DFT results

Compound, Symmetry, System, measured, Functional, Remark, Result
La3TiAl2O9, Cmmm, "neutral missing Al atom, 30-atom simulation cell, with respect to the elemental phases", -, MACE-MPA-0 (machine-learned potential), -, defect formation enthalpy ΔHf 5.51 eV
InAl4AsSbP3, Cm, -, -, GGA-PBEsol, doubtful, average electron effective mass 0.34 mₑ
1T-titanium(IV) selenide, -, -, "a = 3.53, c = 6 Å (CdI2 type)", r2SCAN+D3(BJ), -, lattice parameter a 3.537 angstrom; unit-cell parameter c 6.047 angstrom
corundum-type indium sesquioxide, -, "(0001) face, 4.9 Å thick film", In2O3 (Ia-3): electron affinity 4.3 eV, WC, -, electron affinity χ 4.48 eV
Cu2HgGeSSe3, Cm, "(010) face, 12.1 Å thick film", -, r²SCAN, -, surface energy γ 0.48 J/m^2
V2AgGa, P21/m, -, -, MACE-MPA-0 (machine-learned potential), -, elastic-constant Debye temperature TD 283.6 K
Pt2Ni5Ga2, C2/m, "(001) face, 11.0 Å thick film", -, OFR2, -, work function 5.00 eV
Co2NiGa3, P4/mmm, "(110) face, 3.9 Å thick film", -, r²SCAN, -, "near-Fermi-level density of states (DOS, window half-width ≈ 0.2 eV) 0.334 states/eV per atom; spin polarization around the Fermi energy 12.44 %; maximum site-projected spin moment 1.746 μB"
CaMg2Cu4, I4/mmm, -, -, r²SCAN, -, ΔHf -0.05 eV/atom
In8N3P2As3, Pm, "neutral missing P atom (site 2 of 2), 32-atom simulation cell, with respect to the elemental phases", -, r²SCAN, doubtful, defect formation enthalpy ΔHf 1.52 eV
GaAl4PSb4, Imm2, -, -, TASK, -, average electron effective mass 0.24 mₑ
Ag2SnS2Te, Cmc2_1, "(100) face, 12.3 Å thick film", -, r²SCAN, -, ionization potential 5.51 eV
VNi, -, "(110) film, ~9 Å thick ({100} of the parent cubic lattice), outermost Ni replaced by Pt", -, r²SCAN, -, theoretical energy gap 0.00 eV
Ni2AuAgSn4, C2/m, "(010) face, 10.2 Å thick film", -, HSE, -, work function 4.52 eV
In2Al3PAs4, Cm, "(010) face, 8.2 Å thick film", -, TM, -, theoretical Eg^dir 1.273 eV
BaSrPt2Pb6, Amm2, -, -, LDA, doubtful: it includes the strain energy of another functional's geometry, ΔHf -0.44 eV/atom